Compound; Symmetry; Method; Result
Y3SiTe2(100) surface; C2/m; r²SCAN+rVV10; work function 3.27 eV
In2SiF6; Fm-3m; r²SCAN+rVV10; volume 16.1 Å³/atom
ThTa26C27; Fm-3m; r²SCAN; volume 11.4 Å³/atom
BaTm2Te4; Pnma; the study of doping limits (r²SCAN+rVV10, against HSE06's band edges); "p-type doping limit above the valence-band top -0.64 eV; n-type doping limit below the conduction-band bottom -0.96 eV"